Calculated properties

crystal & case & method & remark & S = 3/2 state energy relative to S = 5/2 [kJ/mol] & S = 1/2 state energy relative to S = 5/2 [kJ/mol] \\
\hline
gaseous Mn(C11H25NPTe)2 (C11H25NPTe has SMILES CC(C)[N-]P(=[Te])(C(C)(C)C)C(C)(C)C) & of the crystal in space group P21/c, Z = 4 (primitive cell) & r2SCAN on an unrelaxed geometry taken from a crystal & the crystal's bond lengths may be wrong, to judge by measurements & 133 & 177 \\